rhombohedral AlSc3O6 (R-3, #148), in the AlIn3O6 lattice / LAK / calculated minimum vertical band gap 4.713 eV
rhombohedral PtRh (R-3m, #166), biaxially strained by -1.5% in the (10-10) plane / LDA (VWN) / DOS near E_F (about ±0.2 eV) 1.611 states/eV per atom / average v_F 4.475 10⁵ m/s
Sn3PbO4, sheet, +1.6% uniaxial strain in its plane, at right angles to a shortest lattice vector / HSE06@PBE (remark: doubtful) / IP 6.0 eV
tetragonal TiCuRbN2 (P-4m2, #115) / HSEsol / calculated minimum vertical band gap 2.268 eV